Computed values

| formula | case | theory | remark | thermodynamic charge-state transition energy (+4/+3) measured from the valence band top of amorphous In$_2$O$_3$ [eV] | thermodynamic charge-state transition energy (+4/+2) measured from the valence band top of amorphous In$_2$O$_3$ [eV] |
|---|---|---|---|---|---|
| missing O atom with 2 H atoms added, near the boundary of amorphous HfO$_2$ on amorphous In$_2$O$_3$ | 0.6 Å into the a-In$_2$O$_3$ from interface 1 | HSE06 hybrid DFT | one site in one model; one charge is only metastable; the passivant doesn't stay bonded at the defect; includes a wider rearrangement of the stack; this method missed its lab check | 4.84 | 3.05 |